{"compound": "CaGa4O7", "space_group": "C2/c", "system": "Re substituting for Ga (site 2 of 2), 1 in 8", "method": "optB86b-vdW", "total magnetic moment per cell [μ_B]": 2.001, "maximum site-projected spin moment [μ_B]": 1.544}
{"compound": "RbNaAgSb", "space_group": "P21/m", "system": "neutral Ag-on-Sb antisite, 32-atom cell", "method": "MS-PBEl", "remark": "doubtful", "total magnetic moment per cell [μ_B]": 0.221, "maximum site-projected spin moment [μ_B]": 0.007}
{"compound": "Sc3AlO6", "space_group": "Cmc21, No. 36", "system": "point defect N_O (site 2 of 4), site fraction 1/24", "method": "DFT-PBEsol", "total magnetic moment per cell [μ_B]": 1, "maximum site-projected spin moment [μ_B]": 0.521}
{"compound": "ordered AlAs0.125Sb0.875", "space_group": "P3m1, No. 156", "system": "point defect Cd_Al (site 6 of 8), site fraction 1/32", "method": "DFT-PBEsol", "remark": "doubtful: the moment doesn't fit the electron count, so bands are partly filled on this k-mesh", "total magnetic moment per cell [μ_B]": 0.517, "maximum site-projected spin moment [μ_B]": 0.057}
{"compound": "rock-salt lead polonide", "system": "point defect Po_Pb⁰, 32-atom supercell", "method": "DFT-PBEsol", "remark": "doubtful", "total magnetic moment per cell [μ_B]": 0.466, "maximum site-projected spin moment [μ_B]": 0.126}
{"compound": "CuBC4N4", "space_group": "P-43m", "system": "Hg substituting for Cu, 1 in 4", "method": "r2SCAN+D4", "total magnetic moment per cell [μ_B]": 1, "maximum site-projected spin moment [μ_B]": 0.471}
{"compound": "Sr2SnO4", "space_group": "P42/ncm", "system": "Bi substituting for Sn, 1 in 4", "method": "DFT-r2SCAN", "remark": "doubtful", "total magnetic moment per cell [μ_B]": 0.375, "maximum site-projected spin moment [μ_B]": 0.071}
{"compound": "CaCuO2", "space_group": "P4/mmm", "system": "Ni substituting for Cu, 1 in 8", "method": "r2SCAN+rVV10", "total magnetic moment per cell [μ_B]": 0.974, "maximum site-projected spin moment [μ_B]": 0.511}
{"compound": "MgZn2WO6", "space_group": "R3, No. 146", "system": "point defect Vac_W⁰, 40-atom supercell", "method": "TASK", "total magnetic moment per cell [μ_B]": 5.995, "maximum site-projected spin moment [μ_B]": 0.754}
{"compound": "H3OBr", "system": "point defect Vac_Br⁰ in a sheet, 35-atom supercell", "method": "DFT-PBEsol", "total magnetic moment per cell [μ_B]": 1, "maximum site-projected spin moment [μ_B]": 0.034}
{"compound": "In5Ga2P3As4", "space_group": "Cm, No. 8", "system": "point defect Vac_In⁰ (site 2 of 5), 42-atom supercell", "method": "DFT-r2SCAN", "remark": "doubtful: the moment doesn't fit the electron count, so bands are partly filled on this k-mesh", "total magnetic moment per cell [μ_B]": 0.777, "maximum site-projected spin moment [μ_B]": 0.249}
{"compound": "Sr2GeO4 (strontium orthogermanate)", "space_group": "P21/m, No. 11", "system": "point defect Vac_Sr⁰ (site 1 of 2), 28-atom supercell", "method": "DFT-PBEsol", "total magnetic moment per cell [μ_B]": 2, "maximum site-projected spin moment [μ_B]": 0.232}